DFT results

Compound, System, Method, Remark, Result
BaF₂(111) slab, "ligand transfer F* + AlCl(CH3)2 → CH3* + AlFCl(CH3), which hands CH3 to a top Ba atom (originally bonded to 7 F), in-plane supercell area: 1.48 nm2", r2SCAN+rVV10, this method missed its lab check on barriers; a higher saddle may lie on the way; a lower path may exist, "activation barrier (from the adsorbed state) 2.75 eV; transition-state energy (relative to the separated reactants) 0.58 eV; reverse barrier (from the adsorbed products) 1.84 eV; overall barrier (largest rise from any state to a later one, desorption included) 3.34 eV"
GeSe in the amorphous state, "reaction Ge-Ge + H2S → Ge-SH + H-Ge of one molecule with one Ge-Ge bond, single reaction site chosen for low E_TS, 2.6 Å bond, first shell of attacked Ge: 2 Se and 1 Ge, of leaving Ge: 2 Se and 2 Ge, θ at the leaving atom = 103°, 110° and 127° relative to the bond", r2SCAN+rVV10, "barely checked against measurements; a learned potential made the glass; other bonds change too; probably about 0.2 eV too low, to judge by coupled cluster on molecules", activation barrier (from the molecule's lowest state beside the bond) 0.51 eV